First-principles data

compound; space group; functional; result
In2AlP2Sb; P-3m1, #164; PET-MAD-S 1.6 (machine-learned potential); "elastic stiffness coefficient c44 28.67 GPa; VRH Poisson's ratio 0.342; longitudinal wave speed cL in a polycrystal 4.274 km/s; transverse acoustic velocity vT in polycrystalline form 2.096 km/s; Debye temperature from elastic constants 252.4 K"
CaAl2As2; R-3m, #166; PET-OMAD-S (machine-learned potential); "elastic stiffness coefficient c44 37.03 GPa; VRH Poisson's ratio 0.226; longitudinal wave speed cL in a polycrystal 5.625 km/s; transverse acoustic velocity vT in polycrystalline form 3.347 km/s; Debye temperature from elastic constants 388.5 K"
BaLa2SnO6; R3, #146; MACE-MPA-0 (machine-learned potential); "elastic stiffness coefficient c44 30.05 GPa; VRH Poisson's ratio 0.340; longitudinal wave speed cL in a polycrystal 4.863 km/s; transverse acoustic velocity vT in polycrystalline form 2.396 km/s; Debye temperature from elastic constants 308.7 K"
Ba3Bi2O8; R-3m; MACE-MPA-0 (machine-learned potential); "elastic stiffness coefficient c44 6.40 GPa; VRH Poisson's ratio 0.382"